Compound  Symmetry  Functional  Remark  Theoretical energy gap [eV]
TlSbO2  C2/c, monoclinic  HSE06 hybrid DFT  -  1.78
SmPtP  P-6m2, hexagonal  HSE06 hybrid DFT  4f levels left out  0.00
Ti6AuSn  Pm-3, cubic  r2SCAN meta-GGA  -  0.00
CsSrHgF6  Imma  HSE06 hybrid DFT  -  2.25
ordered HgSb0.5P0.5  R3m, rhombohedral  HSE06 hybrid DFT  -  0.00
Sr3Tm2UP6  C2/m, monoclinic  HSE06 hybrid DFT  4f levels left out  1.38
Mg2Pt3Cu  Cmmm, orthorhombic  r2SCAN meta-GGA  -  0.00
Rb3Sc3US8  R-3m, rhombohedral  HSE06 hybrid DFT  -  2.38